Calculated properties

Within DFT-PBEsol, ordered Be-for-Ge substitution (1 per 16 Ge sites) in Ge (space group Fd-3m) (neutral Ge15Be cell of symmetry F-43m, in shear on (111) along [11-2], other stresses relaxed) is found to have a true shear stress (at 1.4% shear strain) of 0.44 GPa, a true shear stress (at 3.5% shear strain) of 1.02 GPa, a true shear stress (at 7% shear strain) of 1.84 GPa, a true shear stress (at 10.5% shear strain) of 2.64 GPa, a true shear stress (at 14% shear strain) of 3.38 GPa and a true shear stress (at 17.5% shear strain) of 4.07 GPa. Within DFT-r2SCAN, the cadmium selenide CdSe (space group P63mc) (wurtzite structure, in shear on (0001) along [2-1-10], other stresses relaxed) is found to have a true shear stress (at 1.4% shear strain) of 0.18 GPa, a true shear stress (at 3.5% shear strain) of 0.45 GPa, a true shear stress (at 7% shear strain) of 0.88 GPa, a true shear stress (at 10.5% shear strain) of 1.28 GPa, a true shear stress (at 14% shear strain) of 1.63 GPa and a true shear stress (at 17.5% shear strain) of 1.93 GPa. the strontium fluoride SrF2 (space group Fm-3m) (fluorite-type structure, in shear on (001) along [100], other stresses relaxed) was studied in DFT-r2SCAN (remark: past the first instability in r2SCAN), where its true shear stress (at 28% shear strain) equals 8.70 GPa, its true shear stress (at 31.5% shear strain) equals 9.39 GPa, its true shear stress (at 35% shear strain) equals 9.88 GPa, its true shear stress (at 38.5% shear strain) equals 10.1 GPa, its true shear stress (at 42% shear strain) equals 10.2 GPa and its true shear stress (at 45.5% shear strain) equals 9.98 GPa. the zinc sulfide ZnS (space group F-43m) (in shear on (111) along [11-2], other stresses relaxed) was studied in RPBE, where its true shear stress (at 42% shear strain) equals 5.22 GPa, its true shear stress (at 45.5% shear strain) equals 5.42 GPa, its true shear stress (at 49% shear strain) equals 5.60 GPa, its true shear stress (at 51.2% shear strain) equals 5.67 GPa, its true shear stress (at 52.5% shear strain) equals 5.70 GPa and its true shear stress (at 53.4% shear strain) equals 5.61 GPa.